Calculated properties

Formula  System  Functional  C_Q(²⁵Mg) [MHz]  Spin density integrated over the atom's Voronoi cell [electrons]
magnesia  point defect B_Mg, charge 0, spin 1/2, about C3v symmetry, nucleus: Mg with 6 O at 1.96 to 2.13 Å, 4.7 Å from the atom with the most spin, mean of 3 alike  DD-PBE0 on HSE06 geometries  -9.00  0.003